According to PBEsol, ZrNi5Al4 in P4/mmm has a lowest ω_opt(Γ) (< 0 if imaginary) of 86.68 1/cm.